Computed values

one Si atom on free-standing graphene with a six-atom hole (one ring) whose 6 rim atoms each carry one F was studied in RPBE-D3(0) on r2SCAN+rVV10 geometries (remark: r2SCAN+rVV10 missed the one such barrier measured; a trap on the path costs more to leave; leaving the opening costs more; partly strain, at r2SCAN+rVV10's lattice constant), where its permeation barrier across the sheet relative to the landing site equals 0.53 eV.